Calculated properties

## monoclinic HfO₂(1̄11) hydroxylated to 2.3 bridged and 2.3 terminal OH groups/nm², Cl atom (in Cl4W; bonded to W, and to Hf of the surface; Cl-W 2.44 Å, Cl-surface Hf 2.73 Å; one of 2 alike) of the adsorbed product of the step O-H* + WCl5 → O-WCl4* + HCl, coverage 0.76 × 10¹⁴ cm⁻²
r2SCAN ΔSCF on r2SCAN+rVV10 geometries results
remark: not checked against measurements; the product may have lower forms
Cl 2p3/2 XPS chemical shift referenced to the Cl atom bonded to H in the free HCl molecule: -3.43 eV
initial-state component of the Cl 2p3/2 binding energy shift with respect to Cl bound to H in gaseous HCl: -0.54 eV
final-state contribution to the Cl 2p3/2 core-level shift relative to Cl bonded to H in gas-phase HCl: -2.89 eV

## (111) surface of iridium with 25% of its fcc hollows occupied by oxygen in a 2×2 superstructure, Cl atom (bonded to Ge; 4.0 Å above the adsorbate-free surface's top heavy atom) of intact adsorbed GeCl4, coverage 0.98 × 10¹⁴ cm⁻²
RPBE ΔSCF on r2SCAN+rVV10 geometries results
remark: not checked against measurements; at best metastable, as a reacted form is lower
Cl 2p3/2 binding energy shift relative to Cl bonded to Ge in gas-phase GeCl₄ (work function of the adsorbate-free surface added): -2.86 eV